Computed values

Crystal & System & Method & Remark & ¹⁷O principal hyperfine coupling constant (smallest in magnitude) [MHz] & Principal component of A(¹⁷O) with the second-largest magnitude [MHz] & ¹⁷O A-tensor eigenvalue of largest magnitude [MHz] & Core spin-polarisation contribution to A$_{iso}$(¹⁷O) [MHz] \\
\hline
monoclinic O$_{2}$Zr & defect pair of a Hf dopant on a Zr site and a Cl dopant on an O site (HfZr–ClO), charge 0, spin 1/2, on the O site with 3 Zr at a mean 2.09 Å, about C1 symmetry, nucleus: O with 4 Zr at 2.10 to 2.30 Å, 2.1 Å from the atom with the most spin & HSE06 & - & 7.00 & 9.79 & -11.6 & 2.98 \\
θ-Al$_{2}$O$_{3}$ & defect pair of a Si dopant on an Al site and a Si dopant on an Al site (SiAl–SiAl), charge +1, spin 1/2, on the Al site with 4 O at a mean 1.77 Å and the Al site with 4 O at a mean 1.77 Å, about Cs symmetry, nucleus: O with 2 Si at 1.73 Å and 1 Al at 1.88 Å, 1.73 Å from the atom with the most spin & HSE06 & this charge is never the stable one & -156 & -157 & -212 & 12.3 \\
baddeleyite-type HfO$_{2}$ & defect pair of an interstitial Li atom and a Sn dopant on a Hf site (Li$_{\mathrm{i}}$–Sn$_{\mathrm{Hf}}$), charge 0, spin 1/2, about C1 symmetry, nucleus: O with 1 Li at 2.07 Å, 3 Hf at 2.17 to 2.20 Å and 1 Sn at 2.45 Å, 2.45 Å from the atom with the most spin & HSE06 & this charge is never the stable one & -81.3 & -81.6 & -116 & 8.12 \\